DFT results

| crystal | symmetry | system | method | remark | result |
|---|---|---|---|---|---|
| V2Ga2C | P63/mmc, #194 | - | DFT (r2SCAN) | - | mean surface energy of the equilibrium shape 1.70 J/m²; share of the equilibrium shape on its main form of face 54 %; flatness of the equilibrium shape 1.01; elongation of the equilibrium shape 1; sphericity of the equilibrium shape 0.89; formation energy of a 5 nm particle -0.282 eV per atom |
| Hf2TaC2Te | P63/mmc | - | DFT (r2SCAN) | - | mean surface energy of the equilibrium shape 0.83 J/m²; share of the equilibrium shape on its main form of face 61 %; flatness of the equilibrium shape 3.41; elongation of the equilibrium shape 1; sphericity of the equilibrium shape 0.72; formation energy of a 5 nm particle -0.663 eV per atom |
| Ti7O6N3 | P-31m, #162 | - | DFT (r2SCAN) | - | mean surface energy of the equilibrium shape 1.20 J/m²; share of the equilibrium shape on its main form of face 82 %; flatness of the equilibrium shape 1.27; elongation of the equilibrium shape 1; sphericity of the equilibrium shape 0.84; formation energy of a 5 nm particle -2.584 eV per atom |
| PbO2 | P2/m, #10 | - | DFT (r2SCAN) | - | mean surface energy of the equilibrium shape 0.52 J/m²; flatness of the equilibrium shape 1.07; elongation of the equilibrium shape 1.68; formation energy of a 5 nm particle -0.802 eV per atom |
| Cs2ZnBe2Te4 | Ibam | - | r²SCAN+rVV10 | - | mean surface energy of the equilibrium shape 0.31 J/m²; share of the equilibrium shape on its main form of face 50 %; flatness of the equilibrium shape 1.03; elongation of the equilibrium shape 1.09; sphericity of the equilibrium shape 0.93; formation energy of a 5 nm particle -0.716 eV per atom |
| RbLa3Hf4Sb2Te2O24 | P-3, #147 | - | DFT (r2SCAN) | - | mean surface energy of the equilibrium shape 0.63 J/m²; share of the equilibrium shape on its main form of face 66 %; flatness of the equilibrium shape 3.57; elongation of the equilibrium shape 1; formation energy of a 5 nm particle -2.604 eV per atom |
| LiLaTe2 | R-3m, #166 | - | r²SCAN+rVV10 | - | mean surface energy of the equilibrium shape 0.41 J/m²; flatness of the equilibrium shape 1.71; elongation of the equilibrium shape 1; sphericity of the equilibrium shape 0.84; formation energy of a 5 nm particle -1.472 eV per atom |
| Ti6Al2Sn2N3 | R-3m, #166 | - | DFT (r2SCAN) | - | mean surface energy of the equilibrium shape 0.54 J/m²; share of the equilibrium shape on its main form of face 71 %; flatness of the equilibrium shape 4.62; elongation of the equilibrium shape 1; formation energy of a 5 nm particle -0.999 eV per atom |
| calcite-type FeBO3 | - | - | DFT (r2SCAN) | - | mean surface energy of the equilibrium shape 0.88 J/m²; share of the equilibrium shape on its main form of face 72 %; flatness of the equilibrium shape 1.34; elongation of the equilibrium shape 1; sphericity of the equilibrium shape 0.88; formation energy of a 5 nm particle -2.048 eV per atom |
| Gd2O3 | R-3m, #166 | - | DFT (r2SCAN) | - | mean surface energy of the equilibrium shape 0.62 J/m²; share of the equilibrium shape on its main form of face 54 %; flatness of the equilibrium shape 2.61; elongation of the equilibrium shape 1; sphericity of the equilibrium shape 0.74; formation energy of a 5 nm particle -3.526 eV per atom |
| BaPtO3 | Pbca, #61 | - | DFT (r2SCAN) | - | mean surface energy of the equilibrium shape 0.74 J/m²; share of the equilibrium shape on its main form of face 49 %; flatness of the equilibrium shape 1.05; elongation of the equilibrium shape 3.15; sphericity of the equilibrium shape 0.79; formation energy of a 5 nm particle -1.631 eV per atom |
| Zr6ON6 | P3m1, #156 | - | DFT (r2SCAN) | - | mean surface energy of the equilibrium shape 0.72 J/m²; share of the equilibrium shape on its main form of face 73 %; flatness of the equilibrium shape 5.14; elongation of the equilibrium shape 1; sphericity of the equilibrium shape 0.60; formation energy of a 5 nm particle -1.940 eV per atom |
| SrCu2Si2 | I4/mmm, #139 | - | DFT (r2SCAN) | - | mean surface energy of the equilibrium shape 1.04 J/m²; share of the equilibrium shape on its main form of face 40 %; flatness of the equilibrium shape 1.13; elongation of the equilibrium shape 1; sphericity of the equilibrium shape 0.94; formation energy of a 5 nm particle -0.233 eV per atom |
| Ca2NdAg2 | P4/mbm, #127 | face: (0 0 1) | DFT (r2SCAN) | - | mean surface energy of the equilibrium shape 0.78 J/m²; share of the equilibrium shape on its main form of face 35 %; flatness of the equilibrium shape 1; elongation of the equilibrium shape 1; sphericity of the equilibrium shape 0.96; formation energy of a 5 nm particle -0.054 eV per atom |
| FeGaO3 | R-3, #148 | face: (3 -1 4) | r²SCAN+U+rVV10 | - | mean surface energy of the equilibrium shape 1.66 J/m²; share of the equilibrium shape on its main form of face 29 %; flatness of the equilibrium shape 1.11; elongation of the equilibrium shape 1; sphericity of the equilibrium shape 0.95; formation energy of a 5 nm particle -1.786 eV per atom |
| Cs3Ga13As10 | R-3, #148 | - | r²SCAN+rVV10 | - | mean surface energy of the equilibrium shape 0.68 J/m²; share of the equilibrium shape on its main form of face 20 %; flatness of the equilibrium shape 1.07; formation energy of a 5 nm particle -0.291 eV per atom |
| SrNiO3 | Pnma, #62 | - | r²SCAN+rVV10 | - | mean surface energy of the equilibrium shape 1.16 J/m²; share of the equilibrium shape on its main form of face 47 %; flatness of the equilibrium shape 1.05; elongation of the equilibrium shape 2.25; sphericity of the equilibrium shape 0.85; formation energy of a 5 nm particle -1.893 eV per atom |
| Li3TaTe4 | P-43m, #215 | - | r²SCAN+rVV10 | with most of the surface rearranged | mean surface energy of the equilibrium shape 0.28 J/m²; share of the equilibrium shape on its main form of face 53 %; flatness of the equilibrium shape 1; elongation of the equilibrium shape 1; sphericity of the equilibrium shape 0.93; formation energy of a 5 nm particle -0.659 eV per atom |
| Tl2NbV5O16 | P21/m, #11 | - | DFT (r2SCAN) | - | mean surface energy of the equilibrium shape 0.22 J/m²; share of the equilibrium shape on its main form of face 57 %; flatness of the equilibrium shape 3.16; elongation of the equilibrium shape 1.11; sphericity of the equilibrium shape 0.71; formation energy of a 5 nm particle -2.351 eV per atom |
| Ti30N31 | P3m1, #156 | - | DFT (r2SCAN) | - | mean surface energy of the equilibrium shape 0.45 J/m²; share of the equilibrium shape on its main form of face 88 %; flatness of the equilibrium shape 13.70; elongation of the equilibrium shape 1; sphericity of the equilibrium shape 0.37 |
| GeTe2 | P42/nmc, #137 | - | r²SCAN+D4 | - | mean surface energy of the equilibrium shape 0.21 J/m²; share of the equilibrium shape on its main form of face 30 %; elongation of the equilibrium shape 1 |
| TiVCoHg | P4/nmm, #129 | - | DFT (r2SCAN) | - | mean surface energy of the equilibrium shape 1.14 J/m²; share of the equilibrium shape on its main form of face 52 %; flatness of the equilibrium shape 2.2; elongation of the equilibrium shape 1; sphericity of the equilibrium shape 0.82; formation energy of a 5 nm particle 0.054 eV per atom |
| Sr2Ni2Zn | P-3m1 | - | r²SCAN+rVV10 | - | mean surface energy of the equilibrium shape 0.69 J/m²; share of the equilibrium shape on its main form of face 45 %; flatness of the equilibrium shape 2.09; elongation of the equilibrium shape 1; sphericity of the equilibrium shape 0.85; formation energy of a 5 nm particle 0.023 eV per atom |
| RbCuO2 | Cmcm, #63 | - | DFT (r2SCAN) | - | mean surface energy of the equilibrium shape 0.32 J/m²; share of the equilibrium shape on its main form of face 67 %; flatness of the equilibrium shape 1.65; elongation of the equilibrium shape 3.65; sphericity of the equilibrium shape 0.69; formation energy of a 5 nm particle -1.072 eV per atom |
| BaB4N5H | Pnma, #62 | - | DFT (PBEsol) | - | mean surface energy of the equilibrium shape 0.61 J/m²; share of the equilibrium shape on its main form of face 57 %; flatness of the equilibrium shape 1.41; elongation of the equilibrium shape 3.56; sphericity of the equilibrium shape 0.69; formation energy of a 5 nm particle -1.069 eV per atom |
| SnCl2F2 | I41/a, #88 | - | DFT (r2SCAN) | with most of the surface rearranged | mean surface energy of the equilibrium shape 0.11 J/m²; flatness of the equilibrium shape 1; elongation of the equilibrium shape 1.33; formation energy of a 5 nm particle -1.873 eV per atom |
| Na2Ho3Ir4Ge10 | P4/mbm, #127 | face: (0 0 1) | DFT (r2SCAN) | - | mean surface energy of the equilibrium shape 1.15 J/m²; share of the equilibrium shape on its main form of face 22 %; flatness of the equilibrium shape 1.05; elongation of the equilibrium shape 1; sphericity of the equilibrium shape 0.97; formation energy of a 5 nm particle -0.408 eV per atom |
| EuBO3 | P21/m | - | DFT (r2SCAN) | - | mean surface energy of the equilibrium shape 0.66 J/m²; share of the equilibrium shape on its main form of face 63 %; flatness of the equilibrium shape 1.4; elongation of the equilibrium shape 1.06; sphericity of the equilibrium shape 0.80; formation energy of a 5 nm particle -2.900 eV per atom |
| CsHf6Te2Se2 | P4mm, #99 | - | r²SCAN+rVV10 | - | mean surface energy of the equilibrium shape 0.62 J/m²; share of the equilibrium shape on its main form of face 57 %; flatness of the equilibrium shape 3.01; elongation of the equilibrium shape 1; sphericity of the equilibrium shape 0.75; formation energy of a 5 nm particle -0.736 eV per atom |
| Ti6Sn2B | Fm-3m, #225 | face: (1 0 0) | DFT (r2SCAN) | - | mean surface energy of the equilibrium shape 1.57 J/m²; flatness of the equilibrium shape 1; elongation of the equilibrium shape 1; sphericity of the equilibrium shape 0.91; formation energy of a 5 nm particle -0.214 eV per atom; share of the equilibrium shape on {100} 20 % |
| BaB3N4H | Pnma, #62 | - | DFT (r2SCAN) | - | mean surface energy of the equilibrium shape 0.73 J/m²; share of the equilibrium shape on its main form of face 44 %; flatness of the equilibrium shape 1.07; formation energy of a 5 nm particle -1.070 eV per atom |
| LiRuO3 | R-3 | - | DFT (r2SCAN) | - | mean surface energy of the equilibrium shape 0.55 J/m²; share of the equilibrium shape on its main form of face 60 %; flatness of the equilibrium shape 3.34; elongation of the equilibrium shape 1; sphericity of the equilibrium shape 0.72; formation energy of a 5 nm particle -1.394 eV per atom |